Simulation summary

With HSE06 ΔSCF on r²SCAN+rVV10 geometries, we obtain for a surface Hf atom (bonded to 6 O, and to F of the adsorbate; 1.6 Å below the adsorbate-free surface's top heavy atom) beside reacted NF3 (split into F2N (on N) and F (on Hf)) on amino-functionalized (001) facet of monoclinic-phase HfO2, carrying 3.8 NH2 bridges and 3.8 OH bridges per nm² (coverage 0.95 per nm²) (remark: its lab check passed, but had no case like this; the surface is metastable, as it has a lower form; other products may be lower; less sure for a transition metal in a compound) a Hf 4f7/2 chemical shift referenced to the substrate's own Hf 4f7/2 line of 0.23 eV.